{"formula": "Si", "sg": "#227", "case": "lattice Si atom given an initial recoil energy, 144-atom cell, T = 0 K, struck atom bound to 4 Si atoms, initial momentum tilted about 3° from [-3-1-1] and 57° from the direction of a bonding partner, Si atom 4.5 Å forward along the recoil axis at a lateral offset of 0.2 Å", "xc": "r2SCAN molecular dynamics", "remark": "not checked against measurements; may be too low, as the damage wasn't relaxed; from the kinematics of one head-on collision with a free atom", "minimum incident Xe ion energy to transfer the threshold displacement energy (any surviving defect) [eV]": 37.2, "threshold electron energy for any lasting knock-on damage [keV]": 226}
{"formula": "amorphous InGaZnO4 (cooled at 270 K/ps)", "case": "Ga atom (bonded to 5 O; to 4 O without the defect; 2.42 Å from the defect) at an O vacancy holding one H (charge -1; as H on metal; the missing O was bonded to 2 In and 2 Ga; nearest metals Ga at 2.1 Å, In at 2.4 Å, Ga at 2.4 Å, In at 2.8 Å and In at 3.2 Å)", "xc": "LAK on r2SCAN geometries", "remark": "such values missed their lab check; a learned potential made the glass; it may ionize in a larger cell; metals trap two of the electrons, and in HSE06 such forms are almost never as stable as charge +1; includes a lasting rearrangement of the glass", "gallium-71 quadrupolar coupling C_Q [MHz]": 21.1}
{"formula": "an isolated pair of neutral Tc and Sn atoms", "case": "lowest electronic state found, positive if the Sn end is positive", "xc": "scalar-relativistic r2SCAN", "μ at 0.35 Å separation [D]": -0.52, "μ at 0.4 Å separation [D]": -1.54, "μ at 0.45 Å separation [D]": -2.60, "μ at 0.5 Å separation [D]": -3.76, "μ at 0.6 Å separation [D]": -0.97, "μ at 0.7 Å separation [D]": -0.86}
{"formula": "β-Si3N4(0001) with 6.0 NH2 and 6.0 NH per nm²", "case": "band of the rock of NH2 bonded to Si (mixed with the rock of CH2 bonded to C and N; rock of CH3 bonded to C; the 3rd highest in wavenumber of 3 such; one mode per cell) at the reacting site after the step N-H* + Hf(NEtMe)4 → N-Hf(NEtMe)3* + HNEtMe, 1.5 nm² cell", "xc": "r2SCAN+rVV10", "remark": "the product may have lower forms", "assigned motion's contribution to the vibrational band [%]": 43}
{"formula": "rutile TiO2 with 1 Ca for Ti and 2 interstitial H in 8 formula units", "case": "lowest arrangement found, stress-free, space group Cm", "xc": "PBEsol", "remark": "not checked against measurements", "lowest optical phonon frequency at q = 0 (26-atom cell, no non-analytic correction) [cm⁻¹]": 82, "Gamma-point frequency of the top optical branch (26-atom cell, nonanalytic term omitted) [cm⁻¹]": 3222}
{"formula": "gaseous AsI", "case": "name: arsenic monoiodide", "xc": "ωB97M-V//ωB97X-D3(BJ)", "As 4p character of the vertically ionized orbital [%]": 74, "I 5p character of the vertically ionized orbital [%]": 25, "rms radius of the hole orbital for vertical ionization [Å]": 1.9}
{"formula": "adsorbed Rh4 cluster on the basal plane of monolayer 1T-SnS2", "xc": "r2SCAN+rVV10", "remark": "this method missed its lab check; reactions weren't searched for, so a lower one may exist", "ΔE (surface-bond-breaking vs lowest-energy intact configuration) [eV]": -4.67}
{"formula": "Al3Sc", "sg": "#221", "case": "self-supporting film (orientation (111), thickness 1.89 nm), 8-atomic-layer-thick film", "xc": "r2SCAN", "optimized spacing between layers 1 and 2, counted from the top surface [Å]": 2.419, "optimized spacing between layers 2 and 3, counted from the top surface [Å]": 2.384, "optimized spacing between layers 3 and 4, counted from the top surface [Å]": 2.362}
{"formula": "WC", "sg": "#187", "case": "Ru on the W site, rich conditions defined by equilibrium with the elemental solids or by vacancy formation energies falling to zero, other intermetallic or compound phases disregarded", "xc": "r2SCAN", "remark": "not checked against measurements", "Ru impurity formation energy in the W-rich limit, referenced to bulk Ru [eV]": 1.16, "Ru impurity formation energy in the C-rich limit, referenced to bulk Ru [eV]": 0.70}
{"formula": "Cu at the Mo(110)/TaN(0001) coincidence interface with Ta-terminated WC-type TaN", "case": "area per solute 1.05 nm², supercell with 15:14 surface cells, rotation angle 0.4°, in-plane strains in TaN of 1.4% and -0.7%", "xc": "r2SCAN", "remark": "not checked against measurements; an idealized interface, with no sites tried inside the TaN", "ΔE_seg for the most stable segregation site, bulk Mo substitutional reference (negative = attractive) [eV]": -0.38}
{"formula": "W (110), bare", "case": "MoO2Cl2 adsorbed on a full inhibitor layer of acetylacetone (enol) (bound by Hacac → C5H7O2* + ½ H2; 2.7 per nm²), less one molecule per cell,, 1.48 nm² of surface per supercell", "xc": "r2SCAN+rVV10", "nearest-neighbor distance from the molecule's O to surface W [Å]": 2.05, "nearest-neighbor distance from the molecule's Mo to surface W [Å]": 2.54, "Δz of the precursor's Mo from the undisturbed layer's top heavy atom, positive above it [Å]": -1.3, "Q_Bader(adsorbate) [e]": -2.55}
{"formula": "a free-standing (110) film of 6 cation layers cut from tetragonal (P42/nmc) HfO2", "case": "indexed on a 3.6 × 3.6 × 5.2 Å cell, with 2 NH3 taken up on each face per 26 Å² cell", "xc": "one-shot HSE06 on r2SCAN+rVV10 orbitals and geometries", "remark": "not checked against measurements; the lowest empty level may be a vacuum state; the film left that phase as it relaxed, and what it became depends on the search; the phase may yet survive in DFT; sensitive to the arrangement of H; the k-mesh can miss a band edge", "χ (mean of both faces) [eV]": 0.62, "calculated band gap E_g (counting any surface states) [eV]": 3.94}
{"formula": "interstitial nitrogen just below the aluminum-terminated (001) surface of θ-phase CuAl2", "case": "most favorable subsurface site in the top 2.15 Å for the most weakly adsorbed atom at a coverage of 5.5 N atoms per nm² (4 per supercell), the rest left on the surface", "xc": "rev-vdW-DF2", "remark": "this method missed its lab check on pure metals; a whole plane shifted sideways, so it may depend on the slab's size", "relative energy vs. surface N [eV]": 0.68}
{"formula": "8-layer MoS2 with AbA BcB CaC AbA BcB CaC AbA BcB stacking", "case": "stacking order: bottom → top, anions: uppercase", "xc": "rev-vdW-DF2", "remark": "not checked against measurements", "E_v vs. top-surface vacuum level [eV]": -5.621, "conduction band minimum relative to the top vacuum level [eV]": -4.919}
{"formula": "Mo3Al", "sg": "#223", "case": "randomly distributed substitutional Mo on Al sites, 6.2 defects per 100 lattice sites, i.e. 25% of the Al sublattice", "xc": "PBEsol", "theoretical density [g/cm3]": 9.20, "volumetric strain with respect to the ideal crystal with an equal number of sites (error bar of at least 0.5 percentage points) [%]": 1.3}
{"formula": "pseudomorphic V overlayer on fcc Co(110)", "case": "3 atomic layers", "xc": "r2SCAN+rVV10", "surface work function [eV]": 4.06, "minimum interatomic distance between the first monolayer and substrate Co [Å]": 2.49, "net atomic charge from Bader analysis, per first-layer atom [e]": 0.49, "absolute value of the Hirshfeld-projected spin moment per atom, top layer [μ_B]": 1.55, "d-band center of the topmost atomic layer (E_F = 0) [eV]": 0.67}
{"formula": "ZrSi2", "sg": "#63", "case": "Si vacancy", "xc": "r2SCAN", "remark": "this method missed its lab check on diffusion in compounds", "defect formation energy (effective), E_f^eff, for the on-stoichiometry crystal at 300 °C [eV]": 1.10}
{"formula": "amorphous 3:1:1 indium-gallium-zinc oxide", "case": "O atom (bonded to 2 In and 1 Zn; 3.33 Å from the defect) at an O vacancy holding two H (charge +2; as one H on metal and a hydroxyl; the missing O was bonded to 3 In; nearest metals In at 1.8 Å, In at 2.5 Å, In at 2.7 Å, Zn at 3.3 Å and In at 3.5 Å)", "xc": "r2SCAN", "remark": "such values missed their lab check; a learned potential made the glass", "¹⁷O C_Q [MHz]": -4.59, "EFG tensor asymmetry": 0.80}
{"formula": "In2O3 (Ia-3) with Ta on 6.25% of the In sites (1.9×10²¹ cm⁻³)", "case": "periodic array of neutral dopants, site beside 6 O, at the undoped r2SCAN lattice, site symmetry 2", "xc": "r2SCAN", "remark": "not checked against measurements; another form is close in energy, and other methods may prefer it", "mean bond distance between the tantalum atom and its first neighbours [Å]": 2.020, "d_min(Ta–NN) [Å]": 1.957, "longest Ta nearest-neighbor bond length [Å]": 2.139, "displacement of the Ta atom from its ideal lattice site [Å]": 0.04, "⟨d_NN⟩ of the replaced atom in the pure host [Å]": 2.189, "average relative change in lattice parameter for an unconstrained cell [%]": 0.444}
{"formula": "gaseous ReCl3⁻", "case": "sextet, anion of: rhenium trichloride", "xc": "ωB97X-D3(BJ)", "remark": "a ground state's spin is unsure; the ion may have a lower form", "shortest distance from the central rhenium atom to a ligand chlorine atom [Å]": 2.353, "maximum centre-to-ligand Re–Cl distance [Å]": 2.466, "minimum Cl-Re-Cl angle [deg]": 101, "widest Cl–Re–Cl angle [deg]": 157}
{"formula": "gas-phase reaction Ti(OMe)3(OtBu) → Ti(OH)(OMe)3 + Me2C=CH2", "xc": "ωB97M-V//PBE0-D3(BJ)", "remark": "not checked against measurements", "ΔH‡_298K for a single step [kJ/mol]": 221.9, "ΔG^‡ for one step at 298 K, 1 bar [kJ/mol]": 222, "ΔG^‡ for one step at 500 K, 1 bar [kJ/mol]": 221, "ΔG^‡ for one step at 700 K, 1 bar [kJ/mol]": 219}
{"formula": "Zr4CuP", "sg": "#124", "case": "r2SCAN-optimized geometry", "xc": "LAK + Boltzmann transport with a constant relaxation time", "remark": "the same calculation in r2SCAN missed its lab check on Hall coefficients for a constant mean free path", "ordinary R_H at 295 K (H ∥ a, low-field limit, negative if electron-like) [×10⁻¹⁰ m³/C]": 0.665, "ordinary part of the weak-field Hall coefficient at 295 K for H//c (R_H < 0 if electron-like) [×10⁻¹⁰ m³/C]": 0.782, "direction-averaged ordinary low-field Hall coefficient R_H at 295 K (negative for electrons) [×10⁻¹⁰ m³/C]": 0.704}
{"formula": "gas-phase dissociation SiHEt2⁺ → SiHEt + C2H5⁺", "xc": "ωB97M-V//ωB97X-D3(BJ)", "remark": "not checked against measurements", "fragmentation energy at 0 K [eV]": 4.09}
{"formula": "gas-phase ion-pair formation e⁻ + Mo(NtBu)Cl2 → MoCl2⁻ + NtBu⁺ (rearranged) + e⁻", "xc": "ωB97M-V//ωB97X-D3(BJ)", "remark": "not checked against measurements", "thermochemical threshold E_th(0 K) [eV]": 8.43}